Within PET-MAD-S 1.6 (machine-learned potential), BiTaSe4 (C2/c) (remark: doubtful: it relaxed to a cell whose proportions differ from the given one's by over 8%; without LO-TO splitting) is found to have a maximum zone-center phonon frequency (no LO-TO splitting) of 251 cm^-1.